When an O atom (neighbours Zn at 2.07 Å (which has 4 O), In at 2.12 Å (6 O), In at 2.15 Å (6 O), In at 2.17 Å (5 O)) in amorphous InGaZnO4 (cooled at 270 K/ps) (defect-free, quenched sample 5) is calculated with DFT (r2SCAN) (remark: not checked against measurements; a learned potential made the glass), the initial-state O 1s core-level binding energy shift relative to the O average in the defect-free film is 0.18 eV.